Formula  Space group  Case  Functional  Remark  Result
F-43m ZnTe with [P_Te] = 1.1×10²¹ cm⁻³ (6.25% of Te sites)  -  periodic array of neutral dopants, at the undoped r2SCAN+rVV10 lattice, no spin-orbit coupling  HSE06 on r2SCAN geometries  not checked against measurements  change in VBM energy due to doping, with the host atom cores as reference 0.097 eV; retained spectral weight at the valence band maximum (VBM) 97 %; atom-projected weight of P at the valence band edge E_V 5.1 %; host-core-aligned shift of the conduction band minimum (CBM) with doping 0.007 eV; conduction-band-edge spectral weight after doping 99 %; P share of the CB edge 3.7 %
amorphous In-Zn oxide (In:Zn = 5:1)  -  O atom (bonded to 3 In; 3.87 Å from the defect) at interstitial H (charge -1; as H on metal; nearest metals In at 1.8 Å, In at 2.2 Å, In at 2.8 Å, In at 3.0 Å and In at 3.3 Å)  LAK on r2SCAN geometries  such values missed their lab check; a learned potential made the glass; the structure isn't a minimum in HSE06; usually not the lowest form at this charge  ¹⁷O quadrupole coupling C_Q (eQV_zz/h) 5.04 MHz
dissociation of SiHCl3* into SiCl3* and H* on the Si-terminated NiSi2(111) surface precovered with 15.6 Si atoms/nm²  -  1.15 nm² cell  RPBE//rev-vdW-DF2  the reactant is unbound in this method, so this means little  reaction barrier measured from the adsorbed reactant 0.96 eV
4H-SiC  P63mc  F on C's site next to vanadium (V, which isn't a vacancy) on Si's site, 4H polytype, charge 0, spin 1, on the hexagonal site of Si and the quasi-cubic site of C, about Cs symmetry, nucleus: Si with 4 C at 1.87 to 1.90 Å, 3.16 Å from the atom with the most spin, mean of 2 alike  HSE06  the isotropic part lacks core polarization  Fermi-contact hyperfine coupling a for silicon-29 -8.71 MHz; axial spin-dipolar term b of the ²⁹Si A-tensor (A∥ = a_iso + 2b) -0.68 MHz
ZnGaInO4  P2/m  complex formed by an indium vacancy defect and a tin substitutional on gallium, with its cations ordered, on the In site with 6 O neighbours at a mean 2.19 Å, net spin 2 μB at charge +2 and 1 μB at charge +1  HISS  the same atoms are lower as another defect; such barriers missed their lab check, and real ones can be far lower  classical electron-capture energy barrier from the crossing of the configuration-coordinate curves, initial charge +2 0.40 eV; Marcus barrier height for electron trapping at the defect with charge +2 0.45 eV; classical hole-capture energy barrier from the crossing of the configuration-coordinate curves, initial charge +1 0.00 eV; Marcus-theory energy barrier to hole capture, initial charge +1 0.00 eV
HfF4(100)  -  ligand transfer F* + Ti(NMe2)4 → NMe2* + TiF(NMe2)3, which hands NMe2 to a top Hf atom (originally bonded to 6 F), 1.52 nm² cell  r2SCAN+rVV10  -  QTAIM charge of the reacting Hf atom in the transition state 2.83 e; QTAIM charge of the reacting F atom in the transition state -0.77 e; QTAIM charge of the reacting Ti atom in the transition state 2.05 e; QTAIM charge of the reacting N atom in the transition state -1.27 e
BCl3 on the clean diamond(100)-(2×1) surface with symmetric dimers  -  coverage 0.99 per nm², intact  rev-vdW-DF2//r2SCAN+rVV10  the same calculation in r2SCAN+rVV10 missed its lab check; at best metastable, as a reacted form is lower in r2SCAN+rVV10  adsorbate binding energy E_b (more negative = stronger binding) -0.37 eV
dried amorphous SiO2, with strained, exposed Si and 1.4 free OH per nm²  -  reaction O-H* + AlMe3 → O-AlMe2* + CH4 (first ligand exchange), 1.45 nm² cell  ωB97M-V//r2SCAN+rVV10  r2SCAN+rVV10 missed its lab check on barriers; one patch of a glass that a learned potential made  activation barrier from the adsorbed state 0.52 eV; transition-state energy relative to the separated reactants -0.52 eV; barrier for the back reaction of the adsorbed products 1.92 eV
gaseous NbCl5(OMe2)  -  name: pentachloro(dimethyl ether)niobium  ωB97M-V without VV10//ωB97X-D3(BJ)  -  μ 4.28 D
Co at the Ir(111)/Ti(0001) coincidence interface  -  one solute atom per 1.02 nm², matched at 16:13 surface cells, rotated by 13.9°, Ti strained by 2.7% and 2.7%  PBEsol  the same calculation in r2SCAN missed its lab check; an idealized interface, with no sites tried inside the Ti; the interface's composition is only metastable; a lower structure may exist; the conductor would break within itself first  Rice-Wang change in work of separation per solute atom, solute on the Ti fracture surface (negative if embrittling) -0.40 eV
Cu  Fm-3m  randomly distributed substitutional S on Cu sites, 12.0 per 100 lattice sites  PBEsol  -  typical spacing from one sulfur atom to the closest other sulfur atom 3.09 Å; typical d_NN(S→Cu) 2.31 Å; typical spacing from one copper atom to the closest other copper atom 2.49 Å
HO2⁻ oxidation of the Si–H bond in SiH(NH2)2-H in water (cluster model of H-rich nitride or polysilazane)  -  3 further explicit waters, etchant at 1 mol/L, multistep oxidation  ωB97M-V/C-PCM//B3LYP-D4  this method missed its lab check; probably too high, as this functional overestimates saddles with a long O-O bond  Gibbs energy of the fourth transition state relative to the separated reactants (H-O forms, Si-H breaks, O-O breaks and H transfer, 25 °C) 54.5 kJ/mol
first TS in the Ge-Si bond-breaking reaction of OH⁻(aq) with the SiGe model cluster Ge(SiH3)(OH)2-SiH3  -  6 further explicit waters, etchant at 1 mol/L, associative path; at this point: Ge-O forms and 2 H transfers  ωB97M-V/SMD//B3LYP-D4  -  Ge-Si Wiberg bond order (bond to the leaving group) 0.95; net atomic charge of the germanium centre from intrinsic atomic orbitals 0.85 e; IAO charge q(Si) of the leaving atom 0.43 e; Ge-O Wiberg bond order (forming bond) 0.09
reaction in which aqueous H2O2 retains its O–O bond while splitting the Ge–N bond of a GeF3-NHGe(OH)3 cluster mimicking an oxidized germanium nitride surface  -  3 further explicit waters, etchant at 1 mol/L, associative path  B3LYP-D4/C-PCM  this method missed its lab check; rough, as its top isn't a saddle  rise in G at 25 °C evaluated between the same two points as the ωB97M-V barrier 51.2 kJ/mol
SiOCN (amorphous, 11 at% H, model formula Si40O40N18C10H14)  -  reaction Si-C + CH3OH → Si-OCH3 + H-C of one molecule with one Si-C bond, at one 1.84 Å bond picked as typical, with the attacked Si bonded to 1 O and 3 C, and the leaving C to 2 H and 2 Si at angles of 105°, 109° and 114° to the bond  r2SCAN on r2SCAN+rVV10 geometries  barely checked against measurements; the glass is a bond-switching model; probably about 0.2 eV too low, to judge by coupled cluster on molecules  TS energy (relative to the isolated molecule and bare glass) 3.07 eV; E_TS − E(lowest state of the molecule beside the bond) 3.52 eV
first transition state in the aqueous oxidation of the Ge-Ge bond of Ge(GeH3)(OH)F-GeH3 (a cluster model of germanium) by HO2⁻  -  3 further explicit waters, etchant at 1 mol/L, multistep oxidation; at this point: Ge-O forms  ωB97M-V/SMD//B3LYP-D4  -  Ge-Ge WBO (bond to leaving group) 0.93; net atomic charge of the germanium centre from intrinsic atomic orbitals 0.95 e; IAO charge q(Ge) of the leaving atom 0.27 e